First-principles data

tetragonal lithium iron arsenide [#129]
functional: PBE
formation energy from the elements: -0.43 eV atom⁻¹

orthorhombic lead zirconate [#62]
functional: r2SCAN
formation energy from the elements: -2.76 eV atom⁻¹

cubic InSr3 [#225]
functional: r2SCAN
remark: doubtful: it includes the strain energy of another functional's geometry
formation energy from the elements: -0.19 eV atom⁻¹

YGa2N3 [P21/m]
functional: r2SCAN+SOC
formation energy from the elements: -0.74 eV atom⁻¹

orthorhombic PZT 50/50 [#25]
functional: r2SCAN
formation energy from the elements: -2.62 eV atom⁻¹

trigonal ordered Ge0.5Si0.5O2 [#143], P3 configuration, 50% heteroatomic pairs
functional: SevenNet-0 (machine-learned potential)
formation energy from the elements: -2.23 eV atom⁻¹

trigonal Ti3Se2Te4 [#156]
functional: PBE+D3(BJ)
formation energy from the elements: -0.84 eV atom⁻¹

cubic Al3Cu [#221]
functional: PBEsol
formation energy from the elements: -0.04 eV atom⁻¹